With r2SCAN+rVV10, we obtain for CsTl2VO4 (Imm2) a density of 6.49 g cm⁻³, a formation energy ΔE_cp relative to the most competing phases of 14 meV atom⁻¹ and an atomisation energy per atom of 4.64 eV per atom.
Calculations on rhombohedral BaTl4SnPo4 (No. 166) with r2SCAN+rVV10 yield a density of 8.25 g cm⁻³, a formation energy ΔE_cp relative to the most competing phases of 62 meV atom⁻¹ and an atomisation energy per atom of 2.99 eV per atom.
With DFT-r2SCAN, we obtain for tetragonal CsCdNbS4 (No. 82) a density of 3.49 g cm⁻³.
With DFT-r2SCAN, we obtain for Cs2AgAs2O7 (Cm) a density of 4.45 g cm⁻³, a formation energy ΔE_cp relative to the most competing phases of 47 meV atom⁻¹ and an atomisation energy per atom of 3.87 eV per atom.
Calculations on triclinic Cr2O4(IO3) (No. 1) with r2SCAN+rVV10 yield a density of 4.17 g cm⁻³ and an atomisation energy per atom of 4.30 eV per atom.
With r2SCAN+D4, we obtain for triclinic SiHIF2 (No. 2) a density of 3.03 g cm⁻³ and a formation energy ΔE_cp relative to the most competing phases of 33 meV atom⁻¹.
Calculations on monoclinic Na2Cr2SiO6 (No. 5) with DFT-PBE yield a density of 3.84 g cm⁻³, a formation energy ΔE_cp relative to the most competing phases of 46 meV atom⁻¹ and an atomisation energy per atom of 5.19 eV per atom.
Calculations on orthorhombic Ti4Ni2As3 (No. 38) with DFT-r2SCAN yield a density of 6.85 g cm⁻³, a formation energy ΔE_cp relative to the most competing phases of 22 meV atom⁻¹, an atomisation energy per atom of 4.93 eV per atom and a density of states at the Fermi level of 0.57 per eV per atom.
Calculations on tetragonal Sr2PtIrO5 (No. 123) with DFT-r2SCAN yield a density of 8.69 g cm⁻³, a formation energy ΔE_cp relative to the most competing phases of 180 meV atom⁻¹, an atomisation energy per atom of 5.09 eV per atom and a density of states at the Fermi level of 0.38 per eV per atom.
With DFT-r2SCAN, we obtain for LiGeIrO4 (Imma) a density of 7.87 g cm⁻³ and an atomisation energy per atom of 4.89 eV per atom.
Calculations on orthorhombic Li10Zn2O7 (No. 38) with DFT-r2SCAN yield a density of 2.99 g cm⁻³ and an atomisation energy per atom of 3.88 eV per atom.
With r2SCAN+rVV10, we obtain for tetragonal As4O9F2 (No. 87) a density of 3.99 g cm⁻³ and an atomisation energy per atom of 4.05 eV per atom.
Calculations on CsK3Sn4 (Cmcm) with DFT-r2SCAN yield a density of 2.82 g cm⁻³ and an atomisation energy per atom of 2.36 eV per atom.
Calculations on tetragonal RbAg3Br4 (No. 121) with DFT-r2SCAN yield a density of 5.03 g cm⁻³, a formation energy ΔE_cp relative to the most competing phases of 36 meV atom⁻¹ and an atomisation energy per atom of 2.64 eV per atom.
With DFT-r2SCAN, we obtain for monoclinic Ba4CuO5 (No. 11) a density of 5.92 g cm⁻³ and an atomisation energy per atom of 4.97 eV per atom.
With r2SCAN+rVV10, we obtain for rhombohedral LuOBr (No. 166) a density of 7.65 g cm⁻³, a formation energy ΔE_cp relative to the most competing phases of -83 meV atom⁻¹ and an atomisation energy per atom of 6.17 eV per atom.